DFT results

At the LDA level, Al2In2BiAs2Sb (Pmm2) (uniaxial strain ∥ [010]: -3%) shows an E_strain of 5.796 meV atom⁻¹ and a uniaxial stress σ (positive in tension) of -2.231 GPa. According to PBE, orthorhombic tridymite (SiO2) (C2221) (uniaxial strain ∥ [100]: +1.5%) has an E_strain of 0.384 meV atom⁻¹ and a uniaxial stress σ (positive in tension) of 0.821 GPa. According to PBE+D3(BJ), AlB5N3P3 (Cm) ((001) biaxial strain, ε = -2.4%) has an E_strain of 11.08 meV atom⁻¹ and a mean in-plane stress σ∥ (positive = tensile) of -6.309 GPa. At the MEAM (force field) level, Mn2Fe3Ni5 (P2/m) ((001) biaxial strain, ε = +1.5%) (remark: doubtful: it relaxed to a cell whose proportions differ from the given one's by over 8%) shows an E_strain of 4.324 meV atom⁻¹ and a mean in-plane stress σ∥ (positive = tensile) of 3.905 GPa. At the PBEsol level, LaLuO3 (P3m1) (uniaxial strain ∥ [11-20]: +1.5%) shows an E_strain of 0.203 meV atom⁻¹ and a uniaxial stress σ (positive in tension) of 0.440 GPa. According to PBEsol, Sn2S3Se (Imm2) (uniaxial strain ∥ [100]: -2.4%) has an E_strain of 3.749 meV atom⁻¹ and a uniaxial stress σ (positive in tension) of -2.003 GPa. At the MACE-MPA-0+D3(BJ) (machine-learned potential) level, BiSbTe3 (P21/m) ((001) biaxial strain, ε = -1%) shows an E_strain of 1.112 meV atom⁻¹ and a mean in-plane stress σ∥ (positive = tensile) of -0.551 GPa. According to rigid-ion Morse (force field), SrAl4O7 (C2/c) (-3.6% [100] uniaxial strain, lateral dimensions fixed) has an E_strain of 8.771 meV atom⁻¹ and a uniaxial stress σ (positive in tension) of -6.418 GPa. According to PET-OMAD-S+D3(BJ) (machine-learned potential), W4S5Se3 (Pm) ((001) biaxial strain, ε = +0.5%) has an E_strain of 0.794 meV atom⁻¹ and a mean in-plane stress σ∥ (positive = tensile) of 1.446 GPa. According to PET-OMAD-S (machine-learned potential), AgCuAl2 (P2/m) (-1.2% biaxial strain in the (001) plane) has an E_strain of 2.303 meV atom⁻¹ and a mean in-plane stress σ∥ (positive = tensile) of -2.252 GPa. According to SevenNet-l3i5 (machine-learned potential), K4CuAgP2 (C2/m) (+1.5% biaxial strain in the (100) plane) has an E_strain of 1.234 meV atom⁻¹ and a mean in-plane stress σ∥ (positive = tensile) of 0.453 GPa. At the CHGNet 0.3.0 (machine-learned potential) level, Cu2InGaSe4 (I-4) ((001) biaxial strain, ε = +1.5%) shows an E_strain of 0.896 meV atom⁻¹ and a mean in-plane stress σ∥ (positive = tensile) of 0.438 GPa. According to GFN1-xTB (tight binding), WMoSe4 (P-6m2) ((0001) biaxial strain, ε = +1.5%) has an E_strain of 4.771 meV atom⁻¹ and a mean in-plane stress σ∥ (positive = tensile) of 2.540 GPa. According to MEAM (force field), Fe2Ni (C2/m) (-0.5% biaxial strain in the (001) plane) has an E_strain of 0.389 meV atom⁻¹ and a mean in-plane stress σ∥ (positive = tensile) of -1.075 GPa. At the SevenNet-0 (machine-learned potential) level, In3ScO6 (R3) (+3% shear strain between [1-100] and [11-20]) shows an E_strain of 2.081 meV atom⁻¹ and a shear stress σs of 1.715 GPa. At the rev-vdW-DF2 level, β-P4S5 (+5.4% shear deformation between [100] and [010]) shows an E_strain of 2.247 meV atom⁻¹ and a shear stress σs of 0.582 GPa.